Q: What does transition-state theory on r²SCAN+rVV10 give for a Si adatom on Au(111) (remark: this method missed its lab check on barriers; the prefactor is assumed, and may be tenfold off)?
A: The Γ<sub>ex</sub> per path for adatom exchange with a surface atom at 25 °C is 1.6e+06 s⁻¹, the Γ<sub>ex</sub> per path for adatom exchange with a surface atom at 100 °C is 3.2e+07 s⁻¹, the Γ<sub>ex</sub> per path for adatom exchange with a surface atom at 250 °C is 1e+09 s⁻¹ and the Γ<sub>ex</sub> per path for adatom exchange with a surface atom at 400 °C is 6.8e+09 s⁻¹.

Q: What does transition-state theory on r²SCAN+rVV10 give for a single adsorbed nickel atom on (111)-oriented aluminum strained 1.5% in biaxial tension (remark: not checked against measurements; the prefactor is assumed, and may be tenfold off; only a scale, as the barrier is under 3 kT)?
A: The Γ<sub>ex</sub> per path for adatom exchange with a surface atom at 100 °C is 2.1e+11 s⁻¹, the Γ<sub>ex</sub> per path for adatom exchange with a surface atom at 250 °C is 4.6e+11 s⁻¹ and the Γ<sub>ex</sub> per path for adatom exchange with a surface atom at 400 °C is 7.2e+11 s⁻¹.